First-principles data

According to ωB97X-D3(BJ), the W(CH₃O)₂Br₃ + CH₃OH → W(CH₃O)₃Br₂ + HBr TS (protolysis, gas phase) (doublet pathway) has a W···Br separation in the bond undergoing cleavage of 2.88 Å, an order of the breaking tungsten-bromine bond from Mayer analysis of 0.31, a H···O separation in the bond undergoing cleavage of 2.02 Å, an order of the breaking hydrogen-oxygen bond from Mayer analysis of 0.04, a forming W–O bond length of 1.94 Å and a Mayer bond order of the forming W-O bond of 0.94.